At the r²SCAN level, SnAlSc2C [P4/mmm] shows a reflectivity for light of wavelength 450 nm of 47 %, a reflectivity for light of wavelength 550 nm of 48 %, a reflectivity for light of wavelength 633 nm of 53 % and a reflectivity for light of wavelength 650 nm of 53 %. At the r²SCAN level, Ga3Ba3Ge2 [Cmcm] shows a reflectivity for light of wavelength 450 nm of 45 %, a reflectivity for light of wavelength 550 nm of 45 %, a reflectivity for light of wavelength 633 nm of 45 % and a reflectivity for light of wavelength 650 nm of 45 %.